## monoclinic zirconia, missing O atom next to substitutional Cl on the O site, charge state -1, at the O site coordinated by 3 Zr at 2.05–2.16 Å
DFT-r2SCAN results
remark: such values missed their lab check
initial-state O 1s ΔBE referenced to the defect-free host (1 atom, distance to defect center 3.4 Å, algebraic minimum over 2 nonequivalent sites at that distance): -0.23 eV
initial-state O 1s core-level shift (CLS, binding-energy scale) from pristine bulk for one atom in the shell 3.4 Å from the defect center, higher in value of the shell's 2 site classes: 0.01 eV
O 1s XPS binding energy shift from the pristine host (initial-state approximation, one atom 3.6 Å away from the defect center): 0.07 eV
O 1s XPS binding energy shift from the pristine host (initial-state approximation, one atom 3.8 Å away from the defect center): -0.07 eV
O 1s XPS binding energy shift from the pristine host (initial-state approximation, one atom 5.6 Å away from the defect center): -0.28 eV